{"formula": "luzonite Ga₃AlAs₄", "sg": "No. 215", "case": "phosphorus at the gallium position (P_{Ga}), ordered alloy", "xc": "DD-RSH-CAM", "nearest-neighbour distance d_NN of P (neighbour: As), charge +2 [Å]": 2.36, "displacement of P from the lattice site in charge state +2 [Å]": 0.01, "nearest-neighbour distance d_NN of P (neighbour: As), charge +1 [Å]": 2.42, "displacement of P from the lattice site in charge state +1 [Å]": 0.00, "nearest-neighbour distance d_NN of P (neighbour: As), charge 0 [Å]": 2.47, "displacement of P from the lattice site in charge state 0 [Å]": 0.00}